When a nanosheet of ZrSnS₄ (on the lattice of TiSnS4) is calculated with HSE06 (remark: doubtful: the step to a band edge, which was taken from another method's bands, may not hold here), the calculated min. direct gap is 1.902 eV.
We ran HSE06 on triclinic MgTiS₃ (P1, triclinic) and found that its calculated min. direct gap is 0.938 eV.
When Sr2HfSnO6 (P4/mmm) is calculated with HSE06@PBE, the calculated min. direct gap is 4.441 eV.
When hexagonal ZrSiC₂ (P6₃mc, hexagonal) is calculated with PBEsol, the calculated min. direct gap is 0.641 eV.
Experiment gives unstrained TiO2 (rutile, P42/mnm) a smallest direct gap of 3.2 eV. When rutile TiO2 (P42/mnm) (+2% uniaxial strain along [001]) is calculated with PBEsol, the calculated min. direct gap is 1.788 eV.
We ran PBE on Sc3Al2N5 (R-3m) (+2.4% biaxial strain in the (0001) plane) and found that its calculated min. direct gap is 1.702 eV.
We ran HSE06 on a nanosheet of ScGeSbTe₄ (remark: doubtful: the step to a band edge, which was taken from another method's bands, may not hold here) and found that its calculated min. direct gap is 0.608 eV.
When monoclinic TiWO₅ (Pm, monoclinic) (at 5 GPa) is calculated with GLLB-SC, the calculated min. direct gap is 2.946 eV.
When SnGe3SSe3 (Pm) (+3.6% uniaxial strain along [010], other dimensions held) is calculated with GW (G0W0 from PBE), the calculated min. direct gap is 1.150 eV.
When monoclinic InGa₃Al₃Sb₇ (Cm, monoclinic) is calculated with HSE06@PBE, the calculated min. direct gap is 1.151 eV.
We ran optB88-vdW on BaSrHf2O6 (P4/mmm) and found that its calculated min. direct gap is 3.997 eV.
Experiment gives unstrained SiC (3C, F-43m) a smallest direct gap of 6.0 eV (298 K). We ran GW (G0W0 from LDA) on 3C-SiC (-2.4% uniaxial strain along [001]) and found that its calculated min. direct gap is 5.711 eV.
When Ga8P7As (F-43m) is calculated with HSE06@PBE, the calculated min. direct gap is 2.145 eV.
We ran HSE03 on tetragonal In₃Ga₂P₅ (I-4m2, tetragonal) (-1.2% uniaxial strain along [100]) and found that its calculated min. direct gap is 1.349 eV.
When tetragonal KLaAu₄O₈ (I-4, tetragonal) (+2% biaxial strain in the (001) plane, other dimensions held) is calculated with PBEsol, the calculated min. direct gap is 1.635 eV.
When cubic Cs₂NaAlH₆ (Fm-3m, cubic) is calculated with HSE03, the calculated min. direct gap is 3.563 eV.
When Ge5SiN8 (Pm) (-1% uniaxial strain along [010]) is calculated with HSE06@PBE, the calculated min. direct gap is 4.028 eV.
When cubic perovskite CsCdF₃ (Pm-3m, cubic) is calculated with GW (G0W0 from PBE), the calculated min. direct gap is 7.415 eV.
When HfTiO4 (Pc) is calculated with PBEsol0, the calculated min. direct gap is 5.223 eV.
We ran HSE06@PBE on rhombohedral B₆N₅P (R32, rhombohedral) (at 2 GPa) and found that its calculated min. direct gap is 2.747 eV.
When a sheet of GeSe (on the lattice of GeS) is calculated with PBE, the calculated min. direct gap is 1.375 eV.
We ran r2SCAN+D4 on rhombohedral Zn₂Cd₂SeTe₃ (R3m, rhombohedral) and found that its calculated min. direct gap is 1.027 eV.
We ran LDA on rhombohedral Sc₂AlGaO₆ (R3, rhombohedral) (on the lattice of V2AlGaO6) and found that its calculated min. direct gap is 4.636 eV.
We ran HSE06@PBE on PbCd3Se4 (Cm) and found that its calculated min. direct gap is 2.263 eV.